DFT-LDA gives hexagonal SnSTe [P6₃mc, no. 186] (+2% uniaxial deformation along [11̄00]) a calculated band gap of 0.0 eV.

HSE predicts that tetragonal PtZnScMg [P4mm, no. 99] has a calculated band gap of 0.0 eV.

HSE gives cubic Mn₈CN [Fm3̄m, no. 225] a net moment of 3.2 μB per atom.

MACE-MPA-0 (machine-learned potential) gives pseudocubic Si₃P₄ [P4̄3m, no. 215] a bulk modulus of 73 GPa.

DFT-LDA gives monoclinic AlGa₂NAs₂ [Cm, no. 8] an energy of formation of -0.4 eV per atom.

As measured, Lu2S3 (corundum, R-3c) has a band gap of 3.18 eV. DD-RSH-CAM predicts that monoclinic Lu₂S₃ [P2₁/m, no. 11] has a calculated band gap of 3.5 eV.

HSE predicts that Ru4Hf3Si [Im-3m] has a density of states within about 0.4 eV of the Fermi level of 0.075 states/eV per atom.

SevenNet-l3i5 (machine-learned potential) gives Heusler SnFe₂Ti [Fm3̄m, no. 225] (remark: without LO-TO splitting) a top optical phonon of 218 cm⁻¹.

GGA-PBEsol gives trigonal Zn₂BaSi₂ [P3̄m1, no. 164] an energy of formation of -0.1 eV per atom.

BLYP predicts that Rb2Mg2PSb [P4mm] has a shear modulus (Hill average) of 13.52 GPa, a Young's modulus (Hill average) of 32.41 GPa, an elastic constant C11 of 50.65 GPa, an elastic constant C12 of 7.72 GPa and an elastic constant C13 of 9.51 GPa.

N12 predicts that hexagonal AlSc₂O [P6₃/mmc, no. 194] has a density of states within about 0.2 eV of the Fermi level of 0.358 states/eV per atom.

r²SCAN predicts that tetragonal AlTa₄Si [I422, no. 97] has a resistivity times mean free path, ρλ (along c) of 8.587 10⁻¹⁶ Ω m².